Computed values

rev-vdW-DF2 predicts that an antiparallel bilayer of GaS sliding from AbbA BaaB to AbbA CbbC stacking (sites lettered from the bottom, anions in capitals) (remark: not checked against measurements) has a peak interlayer shear stress (out of AbbA CbbC stacking) of 295 MPa.

DFT-LDA gives an antiparallel bilayer of GaSe-type AlS on GaS sliding from AbbA BaaB to AbbA CbbC stacking (sites lettered from the bottom, anions in capitals, strained to a common lattice) (remark: not checked against measurements) a peak interlayer shear stress (out of AbbA BaaB stacking) of 289 MPa.

DFT-LDA gives a bilayer of PtSSe (S-Pt-Se from the bottom) on GaS sliding from AbbA BcA to AbbA CaB stacking (sites lettered from the bottom, anions in capitals, strained to a common lattice) (remark: not checked against measurements) a peak interlayer shear stress (out of AbbA BcA stacking) of 569 MPa.

r2SCAN+rVV10 predicts that a bilayer of GaSe-type GaInS2 (S-Ga-In-S from the bottom) sliding from AbbA BccB to AbbA CaaC stacking (bottom-up stacking notation, uppercase anions) (remark: not checked against measurements; the shear stress is rough) has a peak interlayer shear stress (out of AbbA BccB stacking) of 330 MPa.

rev-vdW-DF2 gives a parallel bilayer of WS2 on MoS2 sliding from AbA BcB to AbA CaC stacking (stacking sequence read from the bottom up, capital letters denote anions, lattice-matched by strain) (remark: not checked against measurements) a peak interlayer shear stress on sliding from AbA CaC stacking of 515 MPa.

DFT-LDA gives a ZrSSe/SnS2 van der Waals bilayer sliding from AbC AbC to AbC BcA stacking, upper ZrSSe layer with S facing SnS2, Se facing vacuum and Zr in between (stacking sequence read from the bottom up, capital letters denote anions, lattice-matched by strain) (remark: not checked against measurements) a theoretical interlayer shear strength, sliding out of AbC AbC stacking of 522 MPa.